DFT results

Ti3Ta2NbGeSi2 [Amm2] | LDA (VWN) (remark: doubtful: it includes the strain energy of another functional's geometry) | energy of mixing from Ti3Nb3GeSi2 and Ti3Ta3GeSi2 in the P-62m structure: -0.233 meV/atom